Computed values

At the r²SCAN+U level, tetragonal Mn2RhO6 (space group #136) shows a theoretical energy gap of 0.4 eV.
According to HSE06, monoclinic CsRbHf6O13 (space group #8) has a theoretical energy gap of 6.0 eV.
According to HSEsol, BaY2S4 (space group Pnma) has a theoretical energy gap of 2.5 eV.
According to r2SCAN, orthorhombic BeSi2O5 (space group #37) has a theoretical energy gap of 6.5 eV.
At the HSE06 level, Tl2In2Ga2Te9 (space group P-4) shows a theoretical energy gap of 1.3 eV.
According to r²SCAN+rVV10, rhombohedral Hg3SbO2F6 (space group #166) has a theoretical energy gap of 0.0 eV.
According to G0W0 with spin-orbit coupling, tetragonal Si2BAsO8 (space group #81) has a theoretical energy gap of 7.8 eV.
According to HSE06, monoclinic Mg5ZrTa2N8 (space group #12) has a theoretical energy gap of 1.5 eV.